At the v2-sregTM level, lanthanum platinum selenide (La4PtSe3) (space group Cmmm, no. 65) (+1% uniaxial strain along [010]) shows a density of states within about 0.2 eV of the Fermi level of 0.664 states/eV per atom.
According to r²SCAN, Co3Pt5 (space group P4/mmm) has a density of states within about 0.2 eV of the Fermi level of 0.717 states/eV per atom, a spin polarisation near the Fermi level of -54.13 %, a largest spin moment on one atom of 2.239 μB and an orbital moment of the most magnetic element of 0.064 μB.
According to optB88-vdW, yttrium copper selenide (Y3CuSe6) (space group P-1, no. 2) (+3% uniaxial strain along [001], other dimensions held) has a theoretical band gap of 0.00 eV.
At the r²SCAN level, the Ti-Co-Ga-Al compound Ti2Co4GaAl (space group P4/mmm, no. 123) shows a lattice constant a of 4.090 Å, a lattice constant c of 5.879 Å, a density of 7.229 g/cm³ and a mean distance to the nearest neighbour of 2.515 Å.